First-principles data

| Crystal | Space group | Case | Functional | Average nearest-neighbor distance [angstrom] | Shortest Se–neighbor distance in the first coordination shell [angstrom] | Maximum first-shell Se–neighbour separation r<sub>max</sub> [angstrom] |
|---|---|---|---|---|---|---|
| ordered SnS<sub>1.5</sub>Se<sub>0.5</sub> | P-1, No. 2 | (100) plane strained biaxially by +1.6%, remaining dimensions unchanged | r2SCAN+D3(BJ) | 2.608 | 2.700 | 2.704 |